Computed values

r²SCAN+rVV10 predicts that the reaction [C5H13O2Si]* + HfCp(NMe2)3 → NMe2* + [C5H13O2Si]Hf(C5H5)(NMe2)2* (HfCp(NMe2)3 = (cyclopentadienyl)tris(dimethylamido)hafnium) at a full inhibitor layer of trimethoxy(propyl)silane (bound by Si(nPr)(OMe)3 + H* → SiC5H13O2* + CH4O; 2.5 per nm²) on amorphous HfO$_{2}$ with 6.7×10¹⁴ OH/cm² (slab cell with a surface area of 1.19 nm²) (remark: not checked against measurements; from a constrained structure, not a true saddle; one patch of a glass that a learned potential made) has a TS energy relative to separated reactants of 2.28 eV and a barrier height measured from the adsorbed state of 2.99 eV. optB88-vdW//r²SCAN+rVV10 gives MoOF4 adsorbed on a full inhibitor layer of butanethiol (bound by BuSH → C4H9S* + ½ H2; 5.6 per nm²) on clean TiN(100) (slab cell with a surface area of 1.78 nm²) (remark: not checked against measurements; its electronic state is in doubt; the adsorbed precursor is ionized, so this holds only at about one per cell; the reference layer relaxed to a lower form) an energy change on adsorption of the intact molecule (negative if bound) of -0.74 eV. transition-state theory on r²SCAN+rVV10 gives the reaction SiCl4(g) → SiCl3* + Cl* (dissociative adsorption; SiCl3 goes to the Ge atom and Cl to the Si atom) at neighbouring atoms of two dimers in one row (bare Si and bare Ge) on otherwise H-terminated Si(001)-(2×1) (lateral cell area of 2.36 nm²) (remark: this method missed its lab check on barriers) a log10 k$_{ads}$→TS (k in s⁻¹) at 800 °C of 10.5 and a log10 k$_{ads}$→TS (k in s⁻¹) at 1000 °C of 10.8. r²SCAN ΔSCF on r²SCAN+rVV10 geometries predicts that a Cl atom (bonded to Hf; one of 4 alike) of intact adsorbed HfCl4 on β-Si$_{3}$N$_{4}$(10$\bar{1}$0) termination carrying 4.5 NH$_{2}$ + 4.5 NH per nm² (at a coverage of 0.76/nm²) (remark: not checked against measurements) has a Cl 2p3/2 BE shift (reference: Cl attached to Hf in HfCl$_{4}$ vapor) of -3.51 eV, an initial-state contribution to the chlorine 2p3/2 chemical shift from chlorine bonded to hafnium in HfCl$_{4}$ vapour of -2.60 eV and a screening contribution to the Cl 2p3/2 binding energy shift with respect to Cl bound to Hf in gaseous HfCl$_{4}$ of -0.91 eV. ωB97X-D3(BJ) predicts that gaseous PtCl(CO)2 (name: dicarbonylchloroplatinum) has a distance between the platinum and chlorine atoms of 2.270 Å, a minimum Pt–C distance between central atom and ligand of 1.902 Å, a longest centre–ligand distance r$_{max}$(Pt–C) of 1.944 Å, a C–Pt–C angle of 98 °, a narrowest C–Pt–Cl angle of 107 ° and a max. bond angle C-Pt-Cl of 155 °. r²SCAN+rVV10 gives t-ZrO$_{2}$:Sr (P42/nmc) with 6.25% Sr on the cation sublattice and 3.12% charge-compensating V_O on the O sublattice (ε$_{xx}$ = ε$_{yy}$ = -2% referred to the polar phase's (111) plane, this phase's own lowest-energy orientation, one SQS realization, Zr$_{30}$Sr$_{2}$O$_{62}$) (remark: the tetragonal cell is distorted, and is tetragonal only on average) a density of 5.994 g/cc and an effective IR-active phonon frequency of 189 1/cm. PBE0-D3(BJ) gives the gas-phase reaction WF2Cl4 → WF2Cl3 + Cl a bond dissociation energy at 298 K (as an enthalpy) of 239.2 kJ/mol and a ΔS$_{rxn}$ at 298 K and 1 bar of 155 J/(mol K). r²SCAN-D4//ωB97X-D3(BJ) predicts that the gas-phase dissociative ionization e⁻ + Ru(acac)2(CO)2 → Ru(acac)2(CO)⁺ + CO + 2 e⁻ (acac: acetylacetonato) (remark: not checked against measurements) has a 0 K thermochemical limit for the reaction of 8.63 eV. HSE06 ΔSCF on r²SCAN+rVV10 geometries gives a C atom (bonded to 2 N, and to Si of the surface) of intact adsorbed 1,3-dimethylimidazol-2-ylidene on surface of dried amorphous SiO$_{2}$, with exposed Si atoms under strain and 1.4 free OH per square nanometre (at a coverage of 0.69/nm²) (remark: not checked against measurements; one small patch, and a learned potential made the glass; the surface is metastable, as it has a lower form) a core-level C 1s binding-energy shift (relative to C bonded to 2 N in gaseous IMe) of 2.34 eV. PBEsol on HSE06 geometries gives the model's 2 Si atoms bonded to three Si and one O in the Si in a stack of Si(001)/SiO$_{2}$/HfO$_{2}$ stack (remark: atoms' shifts narrowly missed their lab check; one small model of the interface; the frozen core made Si's shifts 12% too large in test molecules) a mean initial-state Si 2p BE shift vs. the mean line inside the Si of 0.64 eV, a minimum initial-state Si 2p core-level shift relative to the mean line inside the Si of 0.54 eV and a highest Si 2p binding energy shift in the initial-state approximation, referenced to the average inside the silicon of 0.73 eV. ωB97X-D3(BJ) predicts that gaseous Ru(PF3)2⁺ (doublet, cation of: bis(trifluorophosphine)ruthenium) has a center-to-ligand Ru-P separation of 2.147 Å and a P–Ru–P angle of 89 °. HSE06 predicts that interstitial calcium (Ca$_{i}$) in diamond cubic silicon (charge +1, spin 1/2, about C3v symmetry, nucleus: Si with 4 Si at 2.35 to 2.36 Å, 4.56 Å from the atom with the most spin, mean of 3 alike) (remark: probably depends on the cell's size; the isotropic part lacks core polarization) has an eigenvalue of A(²⁹Si) closest to zero of -33.1 MHz, a middle principal silicon-29 HFC value by magnitude of -33.4 MHz and a largest-magnitude principal component of A(²⁹Si) of -33.6 MHz. r²SCAN ΔSCF predicts that F on S's site in 2H-MoS2 [P63/mmc] (2H polytype, at the measured lattice, charge +1, atom: Mo with 1 F at 2.21 Å and 5 S at 2.38 to 2.39 Å, 2.2 Å from the defect) (remark: such values missed their lab check, which had only other elements) has a Mo 3d core-level shift relative to the perfect crystal of 0.70 eV, an initial-state contribution to the Mo 3d core-level shift relative to the perfect crystal of 0.75 eV and a final-state relaxation contribution to the Mo 3d BE shift from the perfect-lattice value of -0.05 eV. r²SCAN on HSE06 geometries gives interstitial Cu in α-Al2O3 [R-3c] (charge +2, spin 1/2, about Ci symmetry, nucleus: O with 4 Al at 1.89 to 2.08 Å and 1 Cu at 2.06 Å, 2.06 Å from the atom with the most spin, mean of 2 alike) a ¹⁷O quadrupole coupling constant of 1.96 MHz and a Voronoi atomic spin population ρ of -0.005 electrons. r2SCAN predicts that an O atom (bonded to 1 In, 1 Ga and 1 Zn; 3.30 Å from the defect) at interstitial H (charge -1; as a hydroxyl; nearest metals Ga at 2.4 Å, Zn at 2.6 Å, In at 2.6 Å, Ga at 3.0 Å and Ga at 3.1 Å) in amorphous InGaZnO4 of low density (4.75 g/cm³) (remark: not checked against measurements; a learned potential made the glass; metals trap two of the electrons, and in HSE06 such forms are almost never as stable as charge +1; includes a lasting rearrangement of the glass; without the cell's charged background, about 0.2 eV higher per unit of positive charge; with the core hole its sign may differ) has an initial-state O 1s core-level binding energy shift relative to the O average in the defect-free film of -0.33 eV and a defect-induced initial-state shift in the O 1s binding energy of the same atom of -0.50 eV. ωB97M-V/C-PCM//B3LYP-D4 with no outer waters and a literature proton hydration energy gives the aqueous equilibrium [VCl(H2O)5]²⁺ ⇌ [VCl(OH)(H2O)4]⁺ + H⁺ (remark: the same calculation in ωB97M-V/SMD missed its lab check) an acid ionization constant (pK_a) at 25 °C of -9.0.